DFT results

glassy In2O3, O atom (bonded to 4 In; 3.27 Å from the defect) at an O vacancy (charge +2; the missing O was bonded to 4 In; nearest metals In at 2.1 Å, In at 2.1 Å, In at 2.6 Å, In at 3.0 Å and In at 3.5 Å) by r2SCAN meta-GGA (remark: not checked against measurements; a learned potential made the glass; without the cell's charged background, about 0.2 eV higher per unit of positive charge; with the core hole its sign may differ) → initial-state O 1s binding energy relative to the average for oxygen in the defect-free film 0.46 eV, initial-state ΔBE(O 1s) vs. the same atom without the defect 0.23 eV
a-InZnO (In:Zn = 5:1), O atom (bonded to 4 In; 2.99 Å from the defect) at an O vacancy holding two H (charge 0; as two H on metals; the missing O was bonded to 3 In; nearest metals In at 2.0 Å, In at 2.3 Å, In at 2.5 Å, Zn at 2.9 Å and In at 3.4 Å) by r2SCAN meta-GGA (remark: not checked against measurements; a learned potential made the glass; with the core hole its sign may differ) → initial-state O 1s binding energy relative to the average for oxygen in the defect-free film 0.29 eV, initial-state ΔBE(O 1s) vs. the same atom without the defect 0.00 eV
amorphous InGaZnO_x (In/Ga/Zn molar ratio 1/4/1), O atom (bonded to 1 In and 2 Ga; 3.22 Å from the defect) at an O vacancy holding one H (charge -1; as H on metal; the missing O was bonded to 1 In, 1 Ga and 1 Zn; nearest metals Ga at 1.5 Å, In at 1.8 Å, Zn at 2.3 Å, In at 3.4 Å and Ga at 3.6 Å) by r2SCAN meta-GGA (remark: not checked against measurements; a learned potential made the glass; metals trap two of the electrons, and in HSE06 such forms are almost never as stable as charge +1; without the cell's charged background, about 0.2 eV higher per unit of positive charge; with the core hole its sign may differ) → initial-state O 1s binding energy relative to the average for oxygen in the defect-free film -0.18 eV, initial-state ΔBE(O 1s) vs. the same atom without the defect -0.31 eV
a-InGaO (In:Ga = 1:5), O atom (bonded to 3 Ga; 3.30 Å from the defect) at an O vacancy (charge +2; the missing O was bonded to 3 Ga; nearest metals Ga at 1.8 Å, Ga at 2.0 Å, Ga at 2.3 Å, Ga at 2.5 Å and Ga at 3.2 Å) by r2SCAN meta-GGA (remark: not checked against measurements; a learned potential made the glass; includes a lasting rearrangement of the glass; without the cell's charged background, about 0.2 eV higher per unit of positive charge; with the core hole its sign may differ) → initial-state O 1s binding energy relative to the average for oxygen in the defect-free film 0.72 eV, initial-state ΔBE(O 1s) vs. the same atom without the defect 0.33 eV
a-InGaO (In:Ga = 2:1), O atom (bonded to 4 In; 3.60 Å from the defect) at interstitial H (charge +1; as a hydroxyl; nearest metals In at 2.6 Å, In at 2.8 Å, In at 2.8 Å, Ga at 3.3 Å and In at 3.6 Å) by r2SCAN meta-GGA (remark: not checked against measurements; a learned potential made the glass; without the cell's charged background, about 0.2 eV higher per unit of positive charge; with the core hole its sign may differ) → initial-state O 1s binding energy relative to the average for oxygen in the defect-free film 0.24 eV, initial-state ΔBE(O 1s) vs. the same atom without the defect -0.36 eV
low-density amorphous InGaZnO4 (5.24 g/cm³), O atom (bonded to 2 Ga and 1 Zn; to 1 In, 2 Ga and 1 Zn without the defect; 2.86 Å from the defect) at an O vacancy (charge +2; the missing O was bonded to 1 In, 1 Ga and 1 Zn; nearest metals Ga at 2.4 Å, In at 2.5 Å, Zn at 2.6 Å, Ga at 2.8 Å and Zn at 3.3 Å) by r2SCAN meta-GGA (remark: not checked against measurements; a learned potential made the glass; without the cell's charged background, about 0.2 eV higher per unit of positive charge; with the core hole its sign may differ) → initial-state O 1s binding energy relative to the average for oxygen in the defect-free film 0.89 eV, initial-state ΔBE(O 1s) vs. the same atom without the defect 0.18 eV
a-InGaO (In:Ga = 1:1), O atom (bonded to 1 In and 2 Ga; 2.76 Å from the defect) at interstitial H (charge +1; as a hydroxyl; nearest metals Ga at 2.4 Å, Ga at 2.5 Å, Ga at 2.5 Å, Ga at 2.6 Å and In at 3.2 Å) by r2SCAN meta-GGA (remark: not checked against measurements; a learned potential made the glass; without the cell's charged background, about 0.2 eV higher per unit of positive charge; with the core hole its sign may differ) → initial-state O 1s binding energy relative to the average for oxygen in the defect-free film -0.27 eV, initial-state ΔBE(O 1s) vs. the same atom without the defect 0.14 eV
a-InGaO (In:Ga = 3:1), O atom (bonded to 4 In; 3.93 Å from the defect) at interstitial H (charge +1; as a hydroxyl; nearest metals Ga at 2.4 Å, In at 2.6 Å, In at 2.7 Å, In at 2.9 Å and In at 3.1 Å) by r2SCAN meta-GGA (remark: not checked against measurements; a learned potential made the glass; without the cell's charged background, about 0.2 eV higher per unit of positive charge; with the core hole its sign may differ) → initial-state O 1s binding energy relative to the average for oxygen in the defect-free film -0.02 eV, initial-state ΔBE(O 1s) vs. the same atom without the defect 0.16 eV